fluorite-type BaF₂, point defect Mn_Ba by r²SCAN with HSE06 band edges => emission width at 300 K (electron capture at charge +1) 0.99 eV
tetragonal Y₂Ba₃O₆ [I4/mmm], point defect K_Ba, Wyckoff position 4e at (0, 0, 0.18) by r²SCAN with HSE06 band edges => emission width at 300 K (electron capture at charge 0) 0.57 eV
monoclinic Bi₂SrO₄ [C2/m], point defect Cl_O, on the 4i (0.21, 0, 0.85) site by r²SCAN+rVV10 with HSE06 band edges (remark: further charges may be stable) => emission width at 300 K (hole capture at charge -1) 0.52 eV
CuAu-ordered InGaP2 [P-4m2], P on In's site by HSE06 => emission width at 300 K (hole capture at charge +1) 0.32 eV
Cd2SeS [P-4m2], Se on Cd's site by r²SCAN+rVV10 with HSE06 band edges (remark: further charges may be stable) => emission width at 300 K (electron capture at charge +1) 0.41 eV
tetragonal TaYBa₂O₆, point defect V_O, Wyckoff position 4e at (0, 0, 0.26) by r²SCAN with HSE06 band edges (remark: further charges may be stable) => emission width at 300 K (hole capture at charge +1) 0.60 eV
Al8SbAs7 [F-43m], Sb vacancy by r²SCAN with HSE06 band edges (remark: further charges may be stable) => emission width at 300 K (hole capture at charge 0) 0.31 eV
rhombohedral MoLa₆O₁₂ [R3̄], point defect La_Mo by r²SCAN with HSE06 band edges (remark: further charges may be stable) => emission width at 300 K (electron capture at charge -2) 0.54 eV
YOF [P21/c], interstitial F by r²SCAN with HSE06 band edges (remark: further charges may be stable) => emission width at 300 K (electron capture at charge 0) 0.69 eV
BaAl2Te4 [P4/nbm], Te on Al's site, site 2d at 0.75 0.25 0.5 by r²SCAN+rVV10 with HSE06 band edges => emission width at 300 K (hole capture at charge 0) 0.38 eV
orthorhombic GaCuLa₂Se₅ [Cmc2₁], point defect N_Se, Wyckoff site 4a, x = 0, y = 0.29, z = 0.03 by r²SCAN+rVV10 with HSE06 band edges => emission width at 300 K (electron capture at charge 0) 0.35 eV
Au2(SeO3)2(SeO4) [Cmc21], Co on Au's site by r²SCAN+rVV10 with HSE06 band edges => emission width at 300 K (electron capture at charge +1) 0.42 eV
ilmenite-type SnCaO₃, point defect Ca_Sn by r²SCAN with HSE06 band edges (remark: further charges may be stable) => emission width at 300 K (electron capture at charge -1) 0.68 eV
tetragonal SnZn₂SiAs₄ [I4̄], point defect V_Sn by r²SCAN with HSE06 band edges (remark: further charges may be stable) => emission width at 300 K (hole capture at charge -3) 0.19 eV
triclinic La₃Ba₄F₁₇ [P1], point defect Zr_La, Wyckoff site 1a, x = 0.2, y = 0.89, z = 0.35 by r²SCAN with HSE06 band edges => emission width at 300 K (hole capture at charge 0) 0.79 eV
trigonal ordered Mg₀.₅Hg₀.₅S [P3m1], point defect Fe_Mg by r²SCAN with HSE06 band edges => emission width at 300 K (hole capture at charge 0) 0.34 eV
luzonite Ga₀.₇₅Al₀.₂₅As, point defect Hᵢ by r²SCAN with HSE06 band edges => emission width at 300 K (electron capture at charge 0) 0.37 eV
orthorhombic Si₂CN₄ [Aea2], point defect V_N, Wyck. 8b, frac. coords. 0.03 0.09 0.06 by r²SCAN with HSE06 band edges (remark: further charges may be stable) => emission width at 300 K (hole capture at charge 0) 0.80 eV
wurtzite-stannite ZnCu₂SiSe₄, point defect P_Si by HSE06 => emission width at 300 K (hole capture at charge 0) 0.34 eV
Ca4TiN4 [P-1], Sm on Ca's site, site 2i at 0.27 0.52 0.93 by r²SCAN with HSE06 band edges => emission width at 300 K (hole capture at charge 0) 0.46 eV
Sr2Zr3O8 [C2/m], Sr vacancy by r²SCAN with HSE06 band edges => emission width at 300 K (electron capture at charge -1) 0.76 eV
double perovskite YBa₂SbO₆, point defect La_Ba by r²SCAN with HSE06 band edges => emission width at 300 K (hole capture at charge -1) 0.73 eV
monoclinic Al₂Cu₂Te₃S [C2], point defect Si_Al by r²SCAN+rVV10 with HSE06 band edges => emission width at 300 K (hole capture at charge 0) 0.33 eV
trigonal BiI₃ [P3̄1m], point defect Cuᵢ by r²SCAN+rVV10 with HSE06 band edges => emission width at 300 K (electron capture at charge +2) 0.33 eV